Computed values

Q: What does optB88-vdW//rev-vdW-DF2 give for the reaction Ru(Me-amd)2(CO)2* → Ru(Me-amd)(CO)2* + Me-amd* on Ru(0001) precovered with 10.1 H per nm² (1.59 nm² cell, Me-amd: N,N'-dimethylacetamidinate) (remark: the same calculation in rev-vdW-DF2 missed its lab check on clean surfaces' barriers; the search may have missed a lower arrangement of the layer; DFT didn't follow the whole path; the clean surface's value is doubtful)?
A: The energy of the transition state less that on the clean surface, both relative to the gas is 0.70 eV.

Q: What does r²SCAN+rVV10//rev-vdW-DF2 give for the loss of one Cl atom from adsorbed MoCl5 to the Mo(110) surface, leaving MoCl4* and Cl*, at a chlorine precoverage of 5.3 atoms per nm² (A = 1.12 nm²) (remark: the same calculation in rev-vdW-DF2 missed its lab check on clean surfaces' barriers; the layer rearranges into a higher form than its reference, and a lower one may exist; the barrier may be too low, as DFT didn't follow the whole path; the clean surface's value is doubtful)?
A: The energy of the transition state less that on the clean surface, both relative to the gas is 2.14 eV.

Task: estimate the rev-vdW-DF2 result for the reaction HCl* → Cl* + H* on Rh(111) precovered with 7.9 CO per nm² (1.01 nm² cell) (remark: this method missed its lab check on clean surfaces' barriers; the clean surface's value is doubtful).
Answer: energy of the transition state less that on the clean surface, both relative to the gas 0.24 eV